First-principles data

[r2SCAN] Ti-Au-Cd compound TiAu5Cd [No. 8]: mass density = 15.39 g cm⁻³, energy above the lowest-energy combination of other phases = 33 meV/atom, cohesion energy = 3.53 eV/atom, electronic density of states at the Fermi level N(E_F) = 0.34 per eV per atom
[HSE06 defect energies in mass action] 4H-SiC, doped with 10^17.9 cm⁻³ Al, grown at 1400 °C with anion share 1: log10 of the hole concentration in cm⁻³ = 16.98, supersaturation (μ − μ_sat) = -0.745 eV
[r2SCAN] potassium nickel boride KNi12B6 [No. 166]: mean atomic volume = 10.1 Å3/atom
[r2SCAN] Ba-Sc-Ti-Ru compound BaSc2Ti3Ru4 [No. 129], spin polarization neglected: mass density = 5.89 g cm⁻³, cohesion energy = 5.52 eV/atom, electronic density of states at the Fermi level N(E_F) = 0.639 per eV per atom
[VASP (PBEsol)] cubic-phase BN containing 10^18.8 Be atoms/cm³ after growth at 1700 °C with anion share 1 (remark: an upper limit): compensating charge density (log10 of the value in cm⁻³) = 12
[VASP (PBEsol with hybrid band edges)] CuGaSe2, doped with 10^15 cm⁻³ Li, grown at 350 °C with anion share 1 and copper share 1: log10 of the hole concentration in cm⁻³ = 16.40, compensating charge density (log10 of the value in cm⁻³) = 18.75, supersaturation (μ − μ_sat) = -0.823 eV
[VASP (PBEsol)] 4H-SiC with aluminum and tin doping concentrations of 10^16.7 and 10^20 cm^-3, respectively, grown at 2175 °C, an anion share of 0.5 and a hydrogen pressure of 10^−1 bar (remark: hydrogen from H2 or its compound with the anion, whichever gives it the lower chemical potential; in holes, at the solubility limit): log10 doping limit (cm⁻³) = 20.61
[r2SCAN] Sm-Pd-Tl compound SmPdTl [No. 189] (remark: 4f moments left out): net magnetization = 0.00 μ_B/atom